Task: estimate the r2SCAN+SOC result for a two-dimensional crystal of HfZrTa₂Se₈.
Answer: E_vac − EF 4.95 eV

Q: What does r2SCAN give for a neutral O-site vacancy in LaPbSbO₆ (P312) (27-atom supercell, referenced to the pure elements)?
A: The E_f is 2.65 eV.

Q: What does BEEF-vdW give for Ta substituting for La in T′-La2CuO4 (I4/mmm) (1 in 10) (remark: doubtful: it includes the strain energy of another functional's geometry)?
A: The substitutional energy is 0.24 eV.

Task: estimate the HSE06 result for the (100) face of Cd₂Zn₃S₄Se (Imm2) (7.9 Å thick layer).
Answer: ionisation energy 6.50 eV

Task: estimate the r2SCAN result for Ti on the Ta site (site 1 of 2) in TaNbAsP (Pc) (1 out of 8).
Answer: theoretical energy separation between the highest filled and lowest empty states 0.000 eV

Task: estimate the r2SCAN result for Ra₂BiSb₃O₁₂ (C2).
Answer: Bi–neighbour distance averaged over the 6 closest atoms 2.113 angstrom and Sb–neighbour distance averaged over the 6 closest atoms 2.002 angstrom

Q: What does PBEsol+DMFT give for Y on the Gd site in GdPd₂In (Fm-3m) (1 out of 8)?
A: The largest long-lived d-shell local moment in the paramagnetic state is 0.012 Bohr magnetons and the largest instantaneous d-shell magnetic moment is 0.733 Bohr magnetons.

Task: estimate the r2SCAN result for the (110) face of Pt₅Ag (P4/mmm) (3.9 Å thick layer).
Answer: E_vac − EF 5.55 eV

Q: What does PBEsol give for a neutral Zn-site vacancy (site 1 of 2) in CaAu₆Zn₆ (C2/m) (26-atom supercell)?
A: The DOS within ~0.4 eV of EF is 0.302 states/eV per atom.

Q: What does r2SCAN give for Ta₄ScV₇ (P2/m) (distant pair)?
A: The pair interaction energy (negative = attractive) is -0.043 eV.

Task: estimate the PBEsol result for Os₅Ru₄As₆ (R3).
Answer: mean atomic volume 15.1 A^3/atom

Q: What does LDA give for a neutral Zr-on-Sb antisite in Zr₁₀AlSnSb₄ (C2) (32-atom supercell)?
A: The DOS within ~0.4 eV of EF is 0.825 states/eV per atom.